Crystal	Case	Method	Remark	Result
gas-phase silylation Co(acac)2 + SiH4 → Co(SiH3)(acac) + Hacac	Hacac: acetylacetone (enol), acac: acetylacetonate	ωB97X-D3(BJ)	-	activation entropy at 298 K and 1 bar (from separated reactants, quartet path) -118.7 J/(mol K); zero-point contribution to the activation enthalpy (from separated reactants, quartet path) -4.0 kJ/mol
the gas-phase reaction MoH2Cp2 + Si(OH)4 → MoH2(OSi(OH)3)Cp + CpH	second reactant: a molecular model of a silanol, in a model with no Si-H; surface modeled: silica	ωB97X-D3(BJ)	-	ΔS‡(298 K, 1 bar) relative to separated reactants on the singlet surface -181.6 J/(mol K); zero-point energy correction to the activation enthalpy from separated reactants (singlet pathway) -6.7 kJ/mol
gas-phase protolysis Ru(EtCp)2 + HCl → Ru(EtCp)Cl + EtCpH	EtCpH: 1-ethylcyclopentadiene	ωB97X-D3(BJ)	-	ΔS‡(298 K, 1 bar) relative to separated reactants on the singlet surface -142.2 J/(mol K); zero-point energy correction to the activation enthalpy from separated reactants (singlet pathway) 8.4 kJ/mol
the gas-phase reaction Al(CH3)3 + SiF(OSiH3)3 → Al(CH3)2F + Si(CH3)(OSiH3)3	second reactant: a molecular model of a fluoride; surface modeled: silica	ωB97X-D3(BJ)	-	ΔS‡(298 K, 1 bar) relative to separated reactants on the singlet surface -210.8 J/(mol K); zero-point energy correction to the activation enthalpy from separated reactants (singlet pathway) 9.5 kJ/mol
gas-phase abstraction Cu(iPr-amd) + CH3 → Cu(CH3CH(CH3)NC(CH2)NCH(CH3)CH3) + CH4	iPr-amd: N,N'-diisopropylacetamidinate	ωB97X-D3(BJ)	-	S(TS) − S(separated reactants) at 298 K and 1 bar on the doublet spin surface -141.1 J/(mol K); ΔZPVE from the separated reactants to the doublet TS -2.5 kJ/mol
abstraction reaction RhCl3 + H → RhCl2 + HCl in the gas phase	-	ωB97X-D3(BJ)	a ground state's spin is unsure	S(TS) − S(separated reactants) at 298 K and 1 bar on the doublet spin surface -89.1 J/(mol K); ΔZPVE from the separated reactants to the doublet TS 13.8 kJ/mol
the gas-phase protolysis WCl6 + CH3OH → W(CH3O)Cl5 + HCl	-	ωB97X-D3(BJ) (ωB97X-V for some structures)	-	ΔS‡(298 K, 1 bar) relative to separated reactants on the singlet surface -149.9 J/(mol K); zero-point energy correction to the activation enthalpy from separated reactants (singlet pathway) -7.7 kJ/mol
abstraction reaction SiH$_2$I$_2$ + Cl → SiHI$_2$ + HCl in the gas phase	-	ωB97X-D3(BJ)	-	S(TS) − S(separated reactants) at 298 K and 1 bar on the doublet spin surface -102.2 J/(mol K); ΔZPVE from the separated reactants to the doublet TS -1.2 kJ/mol
the gas-phase ligand exchange Al(CH3CH(CH3)O)(CH3)2 + Si2H6 → AlH(CH3CH(CH3)O)(CH3) + CH3SiH2SiH3	-	ωB97X-D3(BJ)	-	ΔS‡(298 K, 1 bar) relative to separated reactants on the singlet surface -204.4 J/(mol K); zero-point energy correction to the activation enthalpy from separated reactants (singlet pathway) 11.4 kJ/mol
gas-phase silylation reaction Al(CH$_3$)$_2$Cl + SiH$_4$ → Al(SiH$_3$)(CH$_3$)$_2$ + HCl	-	ωB97X-D3(BJ)	-	ΔS‡(298 K, 1 bar) relative to separated reactants on the singlet surface -134.9 J/(mol K); zero-point energy correction to the activation enthalpy from separated reactants (singlet pathway) -3.2 kJ/mol
the gas-phase oxidative addition IrH(CO)3 + H2 → IrH3(CO)3	-	ωB97X-D3(BJ)	-	ΔS‡(298 K, 1 bar) relative to separated reactants on the singlet surface -86.7 J/(mol K); zero-point energy correction to the activation enthalpy from separated reactants (singlet pathway) 3.1 kJ/mol
ligand redistribution TiF$_4$(g) + Si$_2$H$_6$(g) → TiHF$_3$(g) + SiH$_3$SiH$_2$F(g)	-	ωB97X-D3(BJ)	-	ΔS‡(298 K, 1 bar) relative to separated reactants on the singlet surface -143.6 J/(mol K); zero-point energy correction to the activation enthalpy from separated reactants (singlet pathway) 5.3 kJ/mol
gas-phase reaction Ir(Me-amd)(CO)$_2$ + HCl → IrH(Me-amd)Cl(CO)$_2$	Me-amd: N,N'-dimethylacetamidinate	ωB97X-D3(BJ)	-	ΔS‡(298 K, 1 bar) relative to separated reactants on the singlet surface -158.8 J/(mol K); zero-point energy correction to the activation enthalpy from separated reactants (singlet pathway) 3.5 kJ/mol
gas-phase abstraction Ir(EtCp)(cod) + H → Ir(cyclo[C(CHCH3)CHCHCHCH])(cod) + H2	cod: 1,5-cyclooctadiene	ωB97X-D3(BJ)	-	S(TS) − S(separated reactants) at 298 K and 1 bar on the doublet spin surface -94.3 J/(mol K); ΔZPVE from the separated reactants to the doublet TS -7.4 kJ/mol
gas-phase addition Nb((CH3)3CN)(N(CH3)2)3 + SiH4 → NbH(SiH3NC(CH3)3)(N(CH3)2)3	-	ωB97X-D3(BJ)	-	ΔS‡(298 K, 1 bar) relative to separated reactants on the singlet surface -168.9 J/(mol K); zero-point energy correction to the activation enthalpy from separated reactants (singlet pathway) 11.8 kJ/mol
gas-phase reaction MoO2Br2 + SiF(OH)(OSiH3)2 → MoO2(OSiF(OSiH3)2)Br + HBr	second reactant: a molecular model of a silanol beside a fluoride; surface modeled: silica	ωB97X-D3(BJ)	-	ΔS‡(298 K, 1 bar) relative to separated reactants on the singlet surface -225.0 J/(mol K); zero-point energy correction to the activation enthalpy from separated reactants (singlet pathway) -6.8 kJ/mol
gas-phase reaction Hf(N(CH3)2)3Cp + SiH3NHSiH3 → Hf(N(SiH3)2)(N(CH3)2)3 + CpH	second reactant: a molecular model of an imide bridge; surface modeled: silicon nitride	ωB97X-D3(BJ)	-	ΔS‡(298 K, 1 bar) relative to separated reactants on the singlet surface -219.4 J/(mol K); zero-point energy correction to the activation enthalpy from separated reactants (singlet pathway) -4.9 kJ/mol
gas-phase reaction CH3C(O)OH + Si(OH)(OSiH3)3 → H2O + Si(OSiH3)3(OC(O)(CH3))	second reactant: a molecular model of a lone silanol; surface modeled: silica	ωB97X-D3(BJ)	-	ΔS‡(298 K, 1 bar) relative to separated reactants on the singlet surface -239.0 J/(mol K); zero-point energy correction to the activation enthalpy from separated reactants (singlet pathway) 6.8 kJ/mol
gas-phase reaction of Ta(N(CH$_3$)$_2$)5 with SiH$_4$ to form Ta(N(CH$_3$)$_2$)4(SiH$_3$) and HN(CH$_3$)$_2$	-	ωB97X-D3(BJ)	-	ΔS‡(298 K, 1 bar) relative to separated reactants on the singlet surface -153.5 J/(mol K); zero-point energy correction to the activation enthalpy from separated reactants (singlet pathway) 4.9 kJ/mol
the gas-phase addition MoO2(acac)2 + H2 → MoH(O)(acac)2(OH)	acac: acetylacetonate	ωB97X-D3(BJ)	-	ΔS‡(298 K, 1 bar) relative to separated reactants on the singlet surface -127.4 J/(mol K); zero-point energy correction to the activation enthalpy from separated reactants (singlet pathway) 14.0 kJ/mol
gas-phase silylation reaction TiBr$_4$ + SiH$_2$Cl$_2$ → Ti(SiHCl$_2$)Br$_3$ + HBr	-	ωB97X-D3(BJ)	-	ΔS‡(298 K, 1 bar) relative to separated reactants on the singlet surface -148.1 J/(mol K); zero-point energy correction to the activation enthalpy from separated reactants (singlet pathway) -6.1 kJ/mol
gas-phase abstraction from Ga(CH$_3$)$_3$ by CH$_3$ to form Ga(CH$_2$)(CH$_3$)$_2$ and CH$_4$	-	ωB97X-D3(BJ)	-	S(TS) − S(separated reactants) at 298 K and 1 bar on the doublet spin surface -113.9 J/(mol K); ΔZPVE from the separated reactants to the doublet TS -1.5 kJ/mol
gas-phase reaction SiCl3(CH2CH2CH3) + Si(OH)(OSiH3)3 → SiCl2(OH)(CH2CH2CH3) + SiCl(OSiH3)3	second reactant: a molecular model of a lone silanol; surface modeled: silica	ωB97X-D3(BJ)	-	ΔS‡(298 K, 1 bar) relative to separated reactants on the singlet surface -244.3 J/(mol K); zero-point energy correction to the activation enthalpy from separated reactants (singlet pathway) 9.4 kJ/mol
gas-phase abstraction Ir(EtCp)(cod) + OH → Ir(cyclo[C(CH2CH2)CHCHCHCH])(cod) + H2O	cod: 1,5-cyclooctadiene	ωB97X-D3(BJ)	-	S(TS) − S(separated reactants) at 298 K and 1 bar on the doublet spin surface -152.3 J/(mol K); ΔZPVE from the separated reactants to the doublet TS -5.1 kJ/mol
gas-phase silylation reaction Ti(CH$_3$)Cl$_3$ + SiH$_4$ → Ti(SiH$_3$)Cl$_3$ + CH$_4$	-	ωB97X-D3(BJ)	-	ΔS‡(298 K, 1 bar) relative to separated reactants on the singlet surface -137.0 J/(mol K); zero-point energy correction to the activation enthalpy from separated reactants (singlet pathway) 6.8 kJ/mol
gas-phase reaction Si(CH3)2(N(CH3)2)2 + cyclo[CH2SiH2CH2SiH2] → Si(CH3)2(N(CH3)2)(CH2SiH2CH2SiH2N(CH3)2)	second reactant: a molecular model of a carbosilane ring of two Si; surface modeled: a low-k organosilicate	ωB97X-D3(BJ)	-	ΔS‡(298 K, 1 bar) relative to separated reactants on the singlet surface -232.9 J/(mol K); zero-point energy correction to the activation enthalpy from separated reactants (singlet pathway) 15.4 kJ/mol
abstraction reaction MoOCl$_3$ + H → MoOCl$_2$ + HCl in the gas phase	-	ωB97X-D3(BJ)	-	entropy of activation along the spin-triplet route from free reactants at 298 K (1 bar standard state) -90.5 J/(mol K); ΔZPE‡ relative to separated reactants (triplet path) 1.8 kJ/mol
the gas-phase reaction Hf(CH3O)(MeCp)2(CH3) + cyclo[NHSiH2NHSiH2] → Hf(NHSiH2NHSiH2CH3)(CH3O)(MeCp)2	second reactant: a molecular model of a silazane ring of two Si; surface modeled: silicon nitride	ωB97X-D3(BJ)	a structure keeps a stray imaginary mode	ΔS‡(298 K, 1 bar) relative to separated reactants on the singlet surface -218.3 J/(mol K); zero-point energy correction to the activation enthalpy from separated reactants (singlet pathway) 11.1 kJ/mol
the gas-phase ligand exchange ZrCl4 + SiH2Cl2 → ZrHCl3 + SiHCl3	-	ωB97X-D3(BJ)	-	ΔS‡(298 K, 1 bar) relative to separated reactants on the singlet surface -171.5 J/(mol K); zero-point energy correction to the activation enthalpy from separated reactants (singlet pathway) 4.0 kJ/mol
addition reaction MoO$_2$Cl$_2$ + Si$_2$H$_6$ → MoO(SiH$_3$O)(SiH$_3$)Cl$_2$ in the gas phase	-	ωB97X-D3(BJ)	-	ΔS‡(298 K, 1 bar) relative to separated reactants on the singlet surface -171.8 J/(mol K); zero-point energy correction to the activation enthalpy from separated reactants (singlet pathway) 8.9 kJ/mol
gas-phase reaction H2O + SiH(NH2)3 → H2 + Si(OH)(NH2)3	second reactant: a molecular model of a hydride on nitride; surface modeled: silicon nitride	ωB97X-D3(BJ)	-	ΔS‡(298 K, 1 bar) relative to separated reactants on the singlet surface -160.1 J/(mol K); zero-point energy correction to the activation enthalpy from separated reactants (singlet pathway) 1.8 kJ/mol
ligand redistribution GeCl$_4$(g) + SiH$_2$Cl$_2$(g) → GeHCl$_3$(g) + SiHCl$_3$(g)	-	ωB97X-D3(BJ)	-	ΔS‡(298 K, 1 bar) relative to separated reactants on the singlet surface -165.6 J/(mol K); zero-point energy correction to the activation enthalpy from separated reactants (singlet pathway) 4.1 kJ/mol